Q: What does DFT (r2SCAN) give for AcCuTeO6 in P312?
A: The net magnetic moment is 0.00 μB/atom.

Q: What does r²SCAN+U give for CaNi$_2$PaO$_6$ in #4?
A: The net magnetic moment is 0.10 μB/atom.

Q: What does DFT (r2SCAN) give for CoCr2Se4 in C2/m?
A: The net magnetic moment is 0.00 μB/atom.

Task: estimate the DFT (r2SCAN) result for Mg5MnPt6 in Immm.
Answer: net magnetic moment 0.00 μB/atom

Q: What does DFT (r2SCAN) give for EuAsO$_4$ in #141?
A: The net magnetic moment is 1.00 μB/atom.

Task: estimate the DFT (r2SCAN) result for KCuZrF$_7$ in #63.
Answer: net magnetic moment 0.00 μB/atom

Q: What does DFT (r2SCAN) give for SrFeCoSi$_2$ in #119?
A: The net magnetic moment is 0.13 μB/atom.

Task: estimate the r²SCAN+U result for ZnMnAsO$_6$ in #163.
Answer: net magnetic moment 0.22 μB/atom

Task: estimate the r²SCAN+U result for Sr2Cu5F14 in C2/c.
Answer: net magnetic moment 0.00 μB/atom

Task: estimate the r²SCAN+U+rVV10 result for Rb$_3$K$_3$FeBr$_8$ in #12.
Answer: net magnetic moment 0.27 μB/atom

Task: estimate the r²SCAN+rVV10 result for AgTcH$_2$F$_8$ in #2.
Answer: net magnetic moment 0.17 μB/atom

Q: What does DFT (r2SCAN) give for SrTcMnP$_2$ in #119?
A: The net magnetic moment is 0.57 μB/atom.

Task: estimate the DFT (r2SCAN) result for TaFe$_4$Cu in #216.
Answer: net magnetic moment 1.26 μB/atom

Q: What does r²SCAN+U give for Cs$_3$Na$_2$VF$_9$ in #12?
A: The net magnetic moment is 0.07 μB/atom.

Q: What does DFT (r2SCAN) give for Ti$_3$Zn$_2$Al in #123?
A: The net magnetic moment is 0.00 μB/atom.

Q: What does r²SCAN+rVV10 give for ZrTi$_4$Te$_8$ in #166?
A: The net magnetic moment is 0.22 μB/atom.

Task: estimate the r²SCAN+rVV10 result for Tl$_3$Sc$_2$PuTe$_6$ in #12.
Answer: net magnetic moment 0.00 μB/atom

Task: estimate the DFT (r2SCAN) result for Ni$_{15}$GaGe$_4$ in #123.
Answer: net magnetic moment 0.09 μB/atom

Q: What does r²SCAN+U give for RbCeCoF6 in Imma?
A: The net magnetic moment is 0.00 μB/atom.

Task: estimate the DFT (r2SCAN) result for Ti2MoNi9 in P4/mmm.
Answer: net magnetic moment 0.18 μB/atom

Task: estimate the r²SCAN+U+rVV10 result for Cs$_3$Cr$_2$Br$_7$ in #139.
Answer: net magnetic moment 0.67 μB/atom

Measurements on NiPt (disordered, Fm-3m) find a saturation moment per atom of 0.25 μB (disordered, vibrating sample magnetometer).
Q: What does DFT (r2SCAN) give for NiPt in P-6m2?
A: The net magnetic moment is 0.59 μB/atom.

Q: What does DFT (r2SCAN) give for V2Fe3Ni4 in C2/m?
A: The net magnetic moment is 0.74 μB/atom.

Q: What does DFT (r2SCAN) give for V$_3$CoIr$_6$ in #11?
A: The net magnetic moment is 0.03 μB/atom.